DFT results

formula; system; functional; remark; result
W(110) (clean surface); "reaction MoCl5 → MoCl4* + Cl* at a full inhibitor layer of pentanenitrile (bound by BuCN → C5H8N* + ½ H2; 2.7 per nm²), cell footprint 1.48 nm²"; rev-vdW-DF2//r2SCAN+rVV10; "not checked against measurements; the inhibitors move aside, over an unknown barrier"; energy of the adsorbed products relative to the separated reactants -1.81 eV
Ru(0001) (clean surface); reaction MoOF4 → MoF4* + O*, cell footprint 1.01 nm²; r2SCAN+rVV10; "not checked against measurements; a structure isn't fully relaxed; its electronic state is in doubt"; energy of the adsorbed products relative to the separated reactants -2.25 eV
ring-opening reaction of cyclo[C(C)CCHCHCH]* to adsorbed CCHCHCHCC over Rh(211); -; rev-vdW-DF2; not checked against measurements; ΔE of reaction with adsorbates at infinite separation -0.44 eV
dissociation step *CH2OH → *CH2 + *OH on the (110) facet of Mo; -; rev-vdW-DF2; not checked against measurements; ΔE of reaction with adsorbates at infinite separation -1.65 eV